With r²SCAN molecular dynamics, we obtain for the recoil ejection of SiCl2 from the surface of reconstructed amorphous SiO2 with OH, plus 4.1 HCl per nm² (single 24.4 eV recoil event, entire SiCl2 fragment knocked perpendicularly away from the surface, initially held by 2 Si–O bonds with its Si atom 2.29 Å lower than the highest atom, lateral cell area 1.45 nm², 0 K) (remark: a learned potential made the glass) an emission angle θ with respect to the surface normal as the SiO comes clear of 10 degrees, an in-plane translational energy of SiO on leaving the surface of 0.01 eV, a kinetic energy of SiO in its center-of-mass frame as it clears the surface of 0.34 eV, a slab KE as the SiO fragment clears the surface of 2.51 eV and a maximum substrate atom displacement at the moment of SiO escape of 0.76 Å.